Calculated properties

Hf₂Ni₂Au [P4/mbm, no. 127] | DFT-PBEsol | density of states within about 0.4 eV of the Fermi level: 0.615 states/eV per atom
ZrTa₂MoS₈ [Pmm2, no. 25], neutral vacancy on the S sublattice (next to 2 Mo and 1 Ta), 24-atom supercell, elemental reference states | MACE-MPA-0 (machine-learned potential) (remark: doubtful: it includes the strain energy of another functional's geometry) | defect formation energy: 2.50 eV
Y₂Ni₃ (110) [Cmce, no. 64], 4.4 Å thick film | DFT (LDA) | density of states within about 0.2 eV of the Fermi level: 0.752 states/eV per atom
Ti₂NbSi₂ [P4/mbm, no. 127] | mBEEF | reflectance at 589 nm: 51.07 % | refractive index at 589 nm: 3.409 | extinction coefficient at 589 nm: 2.903 | refractive index at 193 nm: 1.950 | extinction coefficient at 193 nm: 2.515
PtV2S6 [C2/m] | DFT-r2SCAN (remark: doubtful: it includes the strain energy of another functional's geometry) | energy of formation: -0.78 eV/atom
FeCo₅Al₄ (110) [P4/mmm, no. 123], 6.0 Å thick film | DFT-r2SCAN (remark: doubtful) | surface energy: 2.40 J/m2
Y6GeTe3Se2 [C2/m], (010) surface, 12.4 Å film | DFT-r2SCAN | mean distance to the nearest neighbour: 2.879 Å | distance between the film's outermost nuclei: 10.96 Å | shortest distance between two atoms: 2.737 Å
Y4SbBi3 [P2/c], As substituting for Bi (site 3 of 3), 1 in 12 | DFT-PBEsol (remark: doubtful) | density of states within about 0.4 eV of the Fermi level: 0.165 states/eV per atom
hexagonal La₂O₃ [P-3m1, no. 164], substitutional Br on the O site (4-fold site), 1 out of 27 | DFT-r2SCAN (remark: doubtful) | net spin moment of the cell: 0.500 μB | largest spin moment on one atom: 0.013 μB
UCo₂Si₂ [Fmmm, no. 69] | DFT-PBEsol | lattice constant a: 5.419 Å | lattice constant b: 5.424 Å | lattice constant c: 9.481 Å
GaAl₂As₃ [Pm, no. 6], neutral vacancy on the Ga sublattice (site 1 of 2), 24-atom supercell, elemental reference states | PBEsol+D3 (remark: doubtful: it includes the strain energy of another functional's geometry) | defect formation energy: 3.56 eV
TlAsTe₂ [R-3m, no. 166] | DFT-HSE06 | theoretical band gap: 0.54 eV; vs experiment: TlAsTe2 (amorphous): optical gap = 0.62 eV (300 K)
VCrFe₂ (110) [F-43m, no. 216], 6.0 Å thick film | DFT-PBEsol (remark: doubtful) | theoretical band gap: 0.00 eV
ordered GaP₀.₅Sb₀.₅ (11-20) [P3m1, no. 156], 10.2 Å thick film | DFT-r2SCAN | surface energy: 0.43 J/m2
TiCoAl (100) [I4mm, no. 107], 5.6 Å thick film | DFT-PBEsol | surface energy: 2.40 J/m2
InGa₂B₂Sb₅ [R3m, no. 160] | DFT-PBEsol | energy of formation: 0.29 eV/atom